First-principles data

freestanding (100)-oriented ZrO₂ thin film 6 cation layers thick, cut from the ferroelectric orthorhombic Pca2_1 phase, polar axis c, 1×2 cell, bare, doped with 2 Sm for Zr and 1 O vacancy per 51 Å² cell, dopants in the second cation layer | LDA on r2SCAN+rVV10 geometries (remark: not checked against measurements) | ΔE_sol for host + bixbyite Sm₂O₃ → Sm-doped host + monoclinic ZrO₂: 0.329 eV per Sm | ΔE_vac(doped) − ΔE_vac(undoped) with ΔE_vac taken as dopant-side face minus far face: -0.40 eV
a free-standing (001) film of 6 cation layers cut from polar orthorhombic (Pca21) Hf0.5Zr0.5O2, polar axis c, Hf and Zr in alternate planes, 1×2 cell, with 2 × (OH⁻ added on the positive face and H⁺ added on the negative face), doped with 2 Sm for Hf and 1 O vacancy per 53 Å² cell, dopants in the outermost cation layer at the polarization's negative face | LDA on r2SCAN+rVV10 geometries (remark: not checked against measurements; includes a lasting rearrangement of the host) | ΔE_sol for host + bixbyite Sm₂O₃ → Sm-doped host + monoclinic HfO₂: -0.612 eV per Sm